Calculated properties

| Formula | Space group | Case | Method | Remark | Result |
|---|---|---|---|---|---|
| C2H9N4Te4P | Cc, #9 | - | rVV10 | doubtful: two programs disagree under rVV10 | hole mass (harmonic mean over directions) 0.801 m_e |
| Zn2GeSn3O6 | Cm, #8 | - | AM05+U | - | hole mass (harmonic mean over directions) 1.740 m_e |
| PbCd2Te3 | P3m1 | - | DFT (r2SCAN) | doubtful | hole mass (harmonic mean over directions) 0.890 m_e |
| K2PdS2 | Cmc21 | - | OFR2 | doubtful | hole mass (harmonic mean over directions) 1.646 m_e |
| SnLi2S2Se | Cmc21, #36 | - | BEEF-vdW | - | hole mass (harmonic mean over directions) 0.776 m_e |
| AgAlTe2 | I-42d | -1.5% biaxial strain in the (100) plane | r2SCAN-L | - | hole mass (harmonic mean over directions) 0.341 m_e |
| C2N2S3 | Pnma, #62 | pressurized to 4 GPa | r2SCAN+D3(BJ) | - | hole mass (harmonic mean over directions) 1.911 m_e |
| C6H10S2 | P21/c, #14 | (001) plane strained biaxially by +1.5%, remaining dimensions unchanged | r2SCAN+rVV10 | - | hole mass (harmonic mean over directions) 1.609 m_e |
| SiGeS4 | C2 | - | GLLB-SC | doubtful | hole mass (harmonic mean over directions) 0.796 m_e |
| C4H8N10O8 | P-1, #2 | (010) plane strained biaxially by +1.6% | r2SCAN+rVV10 | doubtful | hole mass (harmonic mean over directions) 7.623 m_e |
| sulphur dioxide | Aea2, #41 | pressurized to 2 GPa | r2SCAN+D3(BJ) | - | hole mass (harmonic mean over directions) 1.591 m_e |
| weberite-type NbLa3O7 | Pnma, #62 | (100) plane strained biaxially by +2.4%, remaining dimensions unchanged | DFT (PBEsol) | - | hole mass (harmonic mean over directions) 3.364 m_e; energy relative to the unstrained cell 13.37 meV/atom; mean in-plane stress, positive in tension 5.727 GPa |
| silver tricyanomethanide | Ima2, #46 | pressurized to 4 GPa | r2SCAN+D3(BJ) | doubtful | hole mass (harmonic mean over directions) 2.200 m_e |
| 2H-TaLiS2 | P63/mmc, #194 | -0.5% [1-100] uniaxial strain | DFT (r2SCAN) | - | hole mass (harmonic mean over directions) 0.563 m_e; energy relative to the unstrained cell 0.275 meV/atom; uniaxial stress, positive in tension -1.034 GPa |
| Zr4SnS10 | C2/m | - | r2SCAN+D3(BJ) | - | hole mass (harmonic mean over directions) 0.863 m_e |
| PtSn2HfS8 | P3m1, #156 | - | TM | - | hole mass (harmonic mean over directions) 2.062 m_e; median energy of the optical transitions 4.441 eV |
| HfSi2O6 | C222 | at 20 GPa | DFT (PBEsol) | - | hole mass (harmonic mean over directions) 1.108 m_e |
| Mg6S5Te | C2 | - | DFT (r2SCAN) | doubtful | hole mass (harmonic mean over directions) 1.041 m_e |
| Sr3Pb2O7 | Cmcm | - | DFT (r2SCAN) | - | hole mass (harmonic mean over directions) 0.743 m_e |
| anti-La2O3-type magnesium nitride | - | (11-20) plane strained biaxially by -3% | optB88-vdW | - | hole mass (harmonic mean over directions) 0.428 m_e |
| C16H14IN3S2 | P1, #1 | - | HSE06+D3(BJ) | doubtful | hole mass (harmonic mean over directions) 8.024 m_e |
| MnGe4Se5 | Immm, #71 | - | DFT (r2SCAN) | doubtful: the gap is so narrow that the bands may be inverted | hole mass (harmonic mean over directions) 0.063 m_e |
| double perovskite strontium yttrium tantalate | - | pressurized to 12 GPa | DFT (PBEsol) | doubtful | hole mass (harmonic mean over directions) 3.545 m_e |
| bismuthinite (bismuth(III) sulfide) | - | (100) plane strained biaxially by +3% | rev-vdW-DF2 | - | hole mass (harmonic mean over directions) 1.404 m_e; energy relative to the unstrained cell 10.76 meV/atom; mean in-plane stress, positive in tension 2.233 GPa |